Calculated properties

crystal & system & theory & tin 5p content of the orbital vacated by vertical electron removal [%] & RMS radius of the orbital vacated by vertical ionization [Å] \\
\hline
gaseous Sn(OAc) & name: (acetato)tin & ωB97M-V//ωB97X-D3(BJ) & 95 & 1.9 \\